TaNbC₂ (#25) was studied in PBEsol, where its formation energy equals -0.2 eV/atom.
Within PET-OMat-S (machine-learned potential), TaNbGa₆ (#67) (periodic 2/2 multilayer) is found to have a bulk modulus of 124 GPa.
TaVC₂ (#44) was studied in PET-OMat-S (machine-learned potential), where its shear modulus (Hill average) equals 137.0 GPa, its Young's modulus (Hill average) equals 355.2 GPa, its highest zone-centre vibration of the computed cell equals 648.3 cm⁻¹, its Poisson's ratio (Hill average) equals 0.296, its longitudinal speed of sound in a polycrystal equals 6.830 km/s and its transverse speed of sound in a polycrystal equals 3.675 km/s.
A two-dimensional crystal of NiClBr was studied in PBE+D3(BJ), where its formation energy equals -0.6 eV/atom.